Within ωB97X-D3(BJ), the gas-phase oxidative addition Rh(hfac)(CO)2 + HCl → RhH(hfac)Cl(CO)2 (hfac: hexafluoroacetylacetonate) is found to have an atomic charge of Rh in the first reactant from Hirshfeld population analysis of 0.25 e, a separation between the Cl and H atoms of the second reactant's reacting bond of 1.28 Å, a Mayer bond order of the second reactant's reacting chlorine–hydrogen bond of 0.99 and a q(Cl) (Hirshfeld, second reactant) of -0.13 e.